Calculated properties

- hexagonal BN, boron–vacancy complex (BN–VN), at the measured lattice, charge 0, spin 1/2, about Cs symmetry, nucleus: B with 2 N at 1.44 to 1.47 Å and 1 B at 1.63 Å, 1.63 Å from the atom with the most spin: PBEsol on HSE06 geometries a_iso(¹¹B) -9.92 MHz, ¹¹B anisotropic hyperfine constant b (A∥ = a + 2b) 3.20 MHz, ¹¹B nuclear quadrupole coupling eQV_zz/h 4.14 MHz, Voronoi atomic spin population ρ 0.059 electrons